Calculated properties

## 1T-hafnium(IV) sulfide, vanadium atom occupying a Hf lattice site
DD-RSH-CAM results
shortest V–S bond length, q = 0: 2.30 angstrom
displacement of V from the lattice site in charge state 0: 0.08 angstrom
shortest V–S bond length, q = -1: 2.48 angstrom
displacement of V from the lattice site in charge state -1: 0.00 angstrom
shortest V–S bond length, q = -2: 2.56 angstrom
displacement of V from the lattice site in charge state -2: 0.00 angstrom